In experiments on Rb2CrCl4 (I4/mmm), the ordered moment is 3.8 μB (K2NiF4 type, for Cr, 4.3 K, neutron scattering). When Rb2CrCl4 (I4/mmm) is calculated with PBEsol+SOC, the mean density of states in a window of roughly ±0.2 eV centred on E<sub>F</sub> is 0.130 states/eV per atom, the maximum local spin moment is 3.638 μB and the maximum absolute m<sub>orb</sub> over all atomic sites is 0.017 μB.

When Sr3Ca3Sn10 (C2) is calculated with SevenNet-0 (machine-learned potential), the bulk modulus is 29 GPa.

When the (11-20) surface of ScMoO<sub>2</sub> (#166) (10.6 Å thick layer) is calculated with DFT-PBEsol (remark: doubtful: the cells may differ in a second way, such as a distortion that only some of them made, so their differences needn't come from the stated change), the surface energy σ is 0.36 J m⁻².

When Ru-site Ag in MgRu<sub>2</sub>Ge<sub>2</sub> (#139) (1 of 10 replaced) is calculated with r²SCAN+rVV10, the mean density of states in a window of roughly ±0.4 eV centred on E<sub>F</sub> is 0.378 states/eV per atom.

When MnPtSe<sub>2</sub>S<sub>2</sub> (#10) is calculated with SCAN+rVV10 (remark: not the ground state; doubtful: the cell and its end members may not have kept one structure), the mixing enthalpy with respect to P2/m MnPtSe<sub>4</sub> and P2/m MnPtS<sub>4</sub> is 7.732 meV atom⁻¹.

We ran DFT (r2SCAN) on As substituting for In in L12 Pt3In (Pm-3m) (6.25% As) and found that its mean density of states in a window of roughly ±0.4 eV centred on E<sub>F</sub> is 0.645 states/eV per atom.

We ran r²SCAN+D3(BJ)-ATM on In<sub>5</sub>Ga<sub>3</sub>Se<sub>4</sub>S<sub>4</sub> (#1) and found that its theoretical largest spacing between adjacent energy levels near the Fermi level is 1.195 eV and its theoretical occupied-unoccupied gap is 1.195 eV.

We ran DFT (r2SCAN) on Sc<sub>4</sub>FeRh<sub>3</sub> (#139) and found that its lowest zone-center optical phonon frequency (negative if imaginary) is 144.5 cm^-1.

When Hf-site W (3-fold site) in Sc<sub>2</sub>Hf<sub>3</sub>N<sub>4</sub> (#164) (1 of 12 replaced) is calculated with DFT (r2SCAN), the mean density of states in a window of roughly ±0.4 eV centred on E<sub>F</sub> is 0.256 states/eV per atom.

We ran DFT (LDA) on TaMn<sub>2</sub>Ge (#123) (remark: doubtful: the average over energy may be far from the value at the Fermi level itself, and can even change the other way) and found that its spin polarization near the Fermi level is -35.56 %.

We ran HISS+SOC on a sheet of MgSnAt4 (C2/m) (1 layer) and found that its ionization potential (IP) is 5.22 eV.

When the (110) surface of Mn2Sn3O8 (C2/m) (10.5 Å film) is calculated with DFT (r2SCAN), the theoretical bandgap is 0.70 eV.